Compound, Symmetry, Case, Theory, Remark, Result
YPdAs, Pnma, -, vdW-DF-cx, doubtful: it includes the strain energy of another functional's geometry, formation energy -1.24 eV per atom
Hf2TiS5Se, Cm, "two-dimensional structure, 1 layer", r2SCAN+rVV10, -, formation energy -1.65 eV per atom
NaH, Fm-3m, -, CHGNet 0.3.0 (machine-learned potential), -, shear modulus (Hill average) 11.42 GPa; Young's modulus (Hill average) 30.68 GPa; elastic constant C11 50.01 GPa; elastic constant C12 23.95 GPa; elastic constant C44 10.46 GPa; Poisson's ratio (Hill average) 0.343
AuGaS2, R-3m, "(11-20)-oriented surface, 7.2 Å film", HSE06, -, surface energy 0.04 J/m²
V4CP2N, P-3m1, "S at the N position, 1 in 4", HSE06, -, substitution energy 0.83 eV
FeCo2Ga, Fm-3m, "Zr substituting for Ga, 1 in 8", PBEsol, -, lattice constant a 5.681 Å; mean distance from the doped site to its 8 nearest neighbours 2.513 Å; change in volume per atom 2.359 %
Sr2MnO3Cl, P4/nmm, "(100) surface, 5.8 Å film", HSE06, -, net magnetic moment 0.57 μB per atom
Rh3CuAl4, Pmmm, "neutral Al-on-Rh antisite defect (site 1 of 2), 32-atom cell, from the pure elements", r²SCAN, -, formation energy 2.51 eV
NaBa2RuO6, Fm-3m, "(110)-oriented surface, 5.8 Å film", PBEsol+DMFT, -, largest lasting moment of a d shell in the paramagnet 0.658 μB; largest instantaneous moment of a d shell 1.763 μB; mass enhancement of the quasiparticles 1.700
Sc3Si5, P31m, "neutral Sc self-interstitial, 24-atom cell, Sc-rich", r2SCAN+D3(BJ), -, formation energy 1.85 eV
La2RhPt3Si4, P-4m2, -, r²SCAN, -, lattice constant a 4.250 Å; lattice constant c 9.994 Å
Zr3Cr8Al, P3m1, -, r²SCAN, -, lattice constant a 4.987 Å; lattice constant c 8.020 Å